DFT results

formula  symmetry  method  result
Tl2CdBr3F  Immm  r²SCAN+rVV10 shifted to the HSE06 gap  zero-frequency electronic refractive index 2.10; ε_inf 4.42; optical constant n at 589 nm 2.19; Δn (long-wavelength limit) 0.102; birefringence (λ = 589 nm) 0.115; νd 17
Cu2Ga2Te3Se  C2  r²SCAN+rVV10 shifted to the HSE06 gap  zero-frequency electronic refractive index 3.13; ε_inf 9.77; optical constant n at 589 nm 3.82; Δn (long-wavelength limit) 0.052; birefringence (λ = 589 nm) 0.168; photon energy at which the direct absorption coefficient reaches 1 μm⁻¹ 1.42 eV
C16H15FO4  P-1  r²SCAN+rVV10 shifted to the HSE06 gap  zero-frequency electronic refractive index 1.77; ε_inf 3.12; optical constant n at 589 nm 1.84; Δn (long-wavelength limit) 0.398; birefringence (λ = 589 nm) 0.524; νd 11
C8H5N4NaO4  P-1  r²SCAN+rVV10 shifted to the HSE06 gap  zero-frequency electronic refractive index 1.85; ε_inf 3.44; optical constant n at 589 nm 2.12; Δn (long-wavelength limit) 0.643; birefringence (λ = 589 nm) 1.124; photon energy at which the direct absorption coefficient reaches 1 μm⁻¹ 2.45 eV
NaYS2  R-3m  r²SCAN shifted to the HSE06 gap  zero-frequency electronic refractive index 2.19; ε_inf 4.80; optical constant n at 589 nm 2.29; Δn (long-wavelength limit) 0.102; birefringence (λ = 589 nm) 0.125; νd 16
sodium neodymium holmium oxide (Na2NdHoO4)  I-4m2  r²SCAN shifted to the HSE06 gap  zero-frequency electronic refractive index 1.85; ε_inf 3.40; optical constant n at 589 nm 1.88; Δn (long-wavelength limit) 0.028; birefringence (λ = 589 nm) 0.030; νd 38
rubidium lanthanum bismuth sulfide (Rb3LaBi2S6)  C2/m  r²SCAN+rVV10 shifted to the HSE06 gap  zero-frequency electronic refractive index 2.50; ε_inf 6.25; optical constant n at 589 nm 2.71; Δn (long-wavelength limit) 0.195; birefringence (λ = 589 nm) 0.267; νd 9.2
lithium gallium hafnium chloride (LiGaHfCl6)  P-31c  r²SCAN+rVV10 shifted to the HSE06 gap  zero-frequency electronic refractive index 1.93; ε_inf 3.71; optical constant n at 589 nm 1.99; Δn (long-wavelength limit) 0.022; birefringence (λ = 589 nm) 0.031; νd 18
KPaTeO6  P-31c  r²SCAN shifted to the HSE06 gap  zero-frequency electronic refractive index 1.79; ε_inf 3.20; optical constant n at 589 nm 1.82; Δn (long-wavelength limit) 0.152; birefringence (λ = 589 nm) 0.166; νd 34
potassium copper fluoride (KCuF6)  R-3m  r²SCAN shifted to the HSE06 gap  zero-frequency electronic refractive index 1.97; ε_inf 3.88; optical constant n at 589 nm 2.20; Δn (long-wavelength limit) 0.075; birefringence (λ = 589 nm) 0.104; photon energy at which the direct absorption coefficient reaches 1 μm⁻¹ 2.77 eV
lithium cadmium zirconium fluoride (Li2CdZrF8)  I-4  r²SCAN shifted to the HSE06 gap  zero-frequency electronic refractive index 1.53; ε_inf 2.33; optical constant n at 589 nm 1.53; Δn (long-wavelength limit) 0.012; birefringence (λ = 589 nm) 0.013; νd 85
NiSbAsO6  P-31c  r²SCAN+U shifted to the HSE06 gap  zero-frequency electronic refractive index 1.95; ε_inf 3.79; optical constant n at 589 nm 1.98; Δn (long-wavelength limit) 0.074; birefringence (λ = 589 nm) 0.075; νd 41
sodium thallium protactinium chloride (NaTlPaCl6)  P-31c  r²SCAN+rVV10 shifted to the HSE06 gap  zero-frequency electronic refractive index 1.70; ε_inf 2.88; optical constant n at 589 nm 1.72; Δn (long-wavelength limit) 0.006; birefringence (λ = 589 nm) 0.006; νd 40
Ca5Al2Ge2N8  Pbcn  r²SCAN shifted to the HSE06 gap  zero-frequency electronic refractive index 2.20; ε_inf 4.83; optical constant n at 589 nm 2.28; Δn (long-wavelength limit) 0.052; birefringence (λ = 589 nm) 0.064; νd 21
lead nickel molybdenum oxide (PbNiMo2O8)  P-3m1  r²SCAN+U shifted to the HSE06 gap  zero-frequency electronic refractive index 2.06; ε_inf 4.26; optical constant n at 589 nm 2.13; Δn (long-wavelength limit) 0.017; birefringence (λ = 589 nm) 0.032; νd 24
sodium lead sulfide (Na2Pb3S4)  C2/m  r²SCAN shifted to the HSE06 gap with spin–orbit coupling  zero-frequency electronic refractive index 2.82; ε_inf 7.97; optical constant n at 589 nm 3.50; Δn (long-wavelength limit) 0.355; birefringence (λ = 589 nm) 0.781; photon energy at which the direct absorption coefficient reaches 1 μm⁻¹ 1.85 eV
RbV2SbO8  C2/m  r²SCAN shifted to the HSE06 gap  zero-frequency electronic refractive index 1.83; ε_inf 3.34; optical constant n at 589 nm 1.87; Δn (long-wavelength limit) 0.105; birefringence (λ = 589 nm) 0.111; νd 27
FrNbF6  P42/mcm  r²SCAN shifted to the HSE06 gap  zero-frequency electronic refractive index 1.48; ε_inf 2.19; optical constant n at 589 nm 1.49; Δn (long-wavelength limit) 0.000; birefringence (λ = 589 nm) 0.000; νd 59
moschelite (HgI)  -  r²SCAN+rVV10 shifted to the HSE06 gap  zero-frequency electronic refractive index 2.75; ε_inf 7.56; optical constant n at 589 nm 3.19; Δn (long-wavelength limit) 1.020; birefringence (λ = 589 nm) 1.631; photon energy at which the direct absorption coefficient reaches 1 μm⁻¹ 2.63 eV
yttrium palladium fluoride (YPdF6)  P-1  r²SCAN shifted to the HSE06 gap  zero-frequency electronic refractive index 1.62; ε_inf 2.62; optical constant n at 589 nm 1.65; Δn (long-wavelength limit) 0.052; birefringence (λ = 589 nm) 0.056; νd 21
CsBa2Nb3O10  P4/mmm  r²SCAN shifted to the HSE06 gap  zero-frequency electronic refractive index 2.08; ε_inf 4.31; optical constant n at 589 nm 2.14; Δn (long-wavelength limit) 0.025; birefringence (λ = 589 nm) 0.014; νd 24
promethium samarium nitride (Pm5Sm3N8)  R-3m  r²SCAN shifted to the HSE06 gap  zero-frequency electronic refractive index 3.68; ε_inf 13.6; optical constant n at 589 nm 2.72; Δn (long-wavelength limit) 0.001; birefringence (λ = 589 nm) 0.001; photon energy at which the direct absorption coefficient reaches 1 μm⁻¹ 0.71 eV
sodium iron aluminum oxide (Na4FeAl3O8)  P1  r²SCAN+U shifted to the HSE06 gap  zero-frequency electronic refractive index 1.62; ε_inf 2.61; optical constant n at 589 nm 1.64; Δn (long-wavelength limit) 0.008; birefringence (λ = 589 nm) 0.008; νd 38
barium indium iridium oxide (Ba2InIrO6)  C2/m  r²SCAN shifted to the HSE06 gap  zero-frequency electronic refractive index 2.81; ε_inf 7.90; optical constant n at 589 nm 1.55; Δn (long-wavelength limit) 0.433; birefringence (λ = 589 nm) 0.585; photon energy at which the direct absorption coefficient reaches 1 μm⁻¹ 1.23 eV
Cs2GeP2  Ibam  r²SCAN+rVV10 shifted to the HSE06 gap  zero-frequency electronic refractive index 2.41; ε_inf 5.81; optical constant n at 589 nm 2.66; Δn (long-wavelength limit) 0.302; birefringence (λ = 589 nm) 0.416; photon energy at which the direct absorption coefficient reaches 1 μm⁻¹ 2.42 eV
BaSeS2  C2/c  r²SCAN+rVV10 shifted to the HSE06 gap  zero-frequency electronic refractive index 2.39; ε_inf 5.73; optical constant n at 589 nm 2.60; Δn (long-wavelength limit) 0.545; birefringence (λ = 589 nm) 0.705; photon energy at which the direct absorption coefficient reaches 1 μm⁻¹ 2.01 eV
sodium copper titanium sulfide (Na3CuTi2S6)  C2/m  r²SCAN shifted to the HSE06 gap  zero-frequency electronic refractive index 3.24; ε_inf 10.5; optical constant n at 589 nm 2.64; Δn (long-wavelength limit) 0.981; birefringence (λ = 589 nm) 0.234; photon energy at which the direct absorption coefficient reaches 1 μm⁻¹ 1.21 eV
copper manganese iodide (Cu2MnI4)  P-42m  r²SCAN+U+rVV10 shifted to the HSE06 gap  zero-frequency electronic refractive index 2.17; ε_inf 4.70; optical constant n at 589 nm 2.27; Δn (long-wavelength limit) 0.002; birefringence (λ = 589 nm) 0.003; νd 15
YIn2AlSe6  C2/c  r²SCAN+rVV10 shifted to the HSE06 gap  zero-frequency electronic refractive index 2.56; ε_inf 6.55; optical constant n at 589 nm 2.82; Δn (long-wavelength limit) 0.120; birefringence (λ = 589 nm) 0.150; photon energy at which the direct absorption coefficient reaches 1 μm⁻¹ 2.42 eV
LiSiS2  P2/m  r²SCAN shifted to the HSE06 gap  zero-frequency electronic refractive index 2.27; ε_inf 5.15; optical constant n at 589 nm 2.36; Δn (long-wavelength limit) 0.217; birefringence (λ = 589 nm) 0.239; νd 19
francium strontium antimonide (FrSrSb)  P4/nmm  r²SCAN+rVV10 shifted to the HSE06 gap  zero-frequency electronic refractive index 2.51; ε_inf 6.31; optical constant n at 589 nm 3.30; Δn (long-wavelength limit) 0.055; birefringence (λ = 589 nm) 0.427; photon energy at which the direct absorption coefficient reaches 1 μm⁻¹ 2.09 eV
potassium actinium oxide (KAcO2)  R-3m  r²SCAN shifted to the HSE06 gap  zero-frequency electronic refractive index 1.82; ε_inf 3.31; optical constant n at 589 nm 1.85; Δn (long-wavelength limit) 0.075; birefringence (λ = 589 nm) 0.082; νd 37